According to PBEsol, Sr2CuAgF8 (Fmmm) has an electron effective mass of 1.83 electron masses.

According to PBEsol, YAuSe2 (C2/m) has an electron effective mass of 0.30 electron masses.

According to LDA, BaSrScTaO6 (Cm) has an electron effective mass of 0.61 electron masses.

At the TASK level, RbKZn2Sb2 (P-3m1) shows an electron effective mass of 0.10 electron masses.

At the LDA level, Sn2SiN4 (P2_1/m) shows an electron effective mass of 0.26 electron masses.

According to LDA, SrWS4 (I4_1/a) has an electron effective mass of 0.87 electron masses.

According to r2SCAN+D3(BJ), Ca2AlTaO6 (Fm-3m) has an electron effective mass of 0.78 electron masses.

At the GAM level, HfCl2IBr (Pc) shows an electron effective mass of 2.28 electron masses.

According to HSEsol, RbLiCu2Br4 (I222) has an electron effective mass of 0.46 electron masses.

According to TASK, NaLiTeO4 (I-4) has an electron effective mass of 1.00 electron masses.

At the r2SCAN level, Tl2AgIrCl6 (P-3m1) shows an electron effective mass of 1.06 electron masses.

According to r2SCAN, ScGa6AlN8 (P-42m) has an electron effective mass of 0.24 electron masses.

According to r2SCAN, Rb2AuCl (Cmcm) has an electron effective mass of 0.57 electron masses.

According to r2SCAN+D3(BJ)-ATM, KScTe2 (R-3m) has an electron effective mass of 0.64 electron masses.

At the r2SCAN level, Mg4HgZnTe6 (P3m1) shows an electron effective mass of 0.13 electron masses.

According to r2SCAN, Rb2CsKAg4Te4 (C2/m) has an electron effective mass of 0.11 electron masses.

According to rMGGAC, MgLa2HfO6 (R3) has an electron effective mass of 2.03 electron masses.

According to LDA, Sn4SiGe3Se12 (P1) has an electron effective mass of 0.70 electron masses.

At the AM05 level, Sr2HfS4 (I4/mmm) shows an electron effective mass of 0.24 electron masses.

At the PBEsol+D3(BJ) level, Mg2ZnCdTe4 (Pm) shows an electron effective mass of 0.12 electron masses.

According to r2SCAN, Cs2KInCl6 (R-3) has an electron effective mass of 0.60 electron masses.

According to r2SCAN, NaLa2RuO6 (C2/m) (remark: not the ground state; doubtful) has an electron effective mass of 1.54 electron masses.

At the PBEsol level, MgHgO2 (P6_3/mmc) (remark: doubtful) shows an electron effective mass of 0.46 electron masses.

At the MN15-L level, Cs6Te2SeS (P3) shows an electron effective mass of 0.33 electron masses.